crystal & space group & functional & enthalpy of formation [eV atom⁻¹] \\
\hline
Ti3PtC & Imma & r2SCAN & -0.94 \\
Ca$_2$Au$_{15}$Bi$_2$ & R-3m & r2SCAN & -0.25 \\
Sr$_2$FeGeN & P2$_1$/m & r2SCAN & -0.59 \\
Sr$_3$EuRhO$_6$ & R-3c & r2SCAN & -2.65 \\
BaNi2P4 & Fddd & r2SCAN & -0.73 \\
Sr8Ag & I4/mmm & r2SCAN & 0.04 \\
Fr$_2$NaInSb$_2$ & Ibam & r2SCAN+rVV10 & -0.61 \\
Cs$_3$Tl$_3$CaCl$_8$ & R-3m & r2SCAN+rVV10 & -1.95 \\
Nb$_5$Rh$_6$Cu & Immm & r2SCAN & -0.43 \\
Tl$_3$HfSb$_3$Se$_8$ & R-3m & r2SCAN+rVV10 & -0.61 \\
Ba$_3$Ge$_2$Bi & Pmc2$_1$ & r2SCAN & -0.82 \\
RbRu$_2$O$_8$ & R-3m & r2SCAN & -0.96 \\
Tl$_2$MoF$_6$ & P-3m1 & r2SCAN+U & -2.46 \\
Sr$_2$Zn$_3$Al$_5$ & Ibam & r2SCAN & -0.30 \\
Ti$_2$Rh$_3$Cu & P-3m1 & r2SCAN & -0.72 \\
C$_2$H$_{12}$Fe$_2$N$_2$O$_{10}$P$_2$ & P2$_1$/c & r2SCAN+U+rVV10 & -1.22 \\